Computed values

crystal; system; functional; remark; initial-state Ga 1s core-level binding energy shift relative to the Ga average in the defect-free film [eV]; defect-induced initial-state shift in the Ga 1s binding energy of the same atom [eV]
non-crystalline InGaZnO4; "Ga atom (bonded to 4 O; 3.52 Å from the defect) at an O vacancy holding one H (charge +1; as H on metal; the missing O was bonded to 3 In and 1 Zn; nearest metals Zn at 1.9 Å, In at 2.0 Å, In at 2.4 Å, In at 2.4 Å and Ga at 3.5 Å)"; r²SCAN; "not checked against measurements; a learned potential made the glass; without the cell's charged background, about 0.2 eV higher per unit of positive charge; with the core hole its sign may differ"; 0.18; 0.24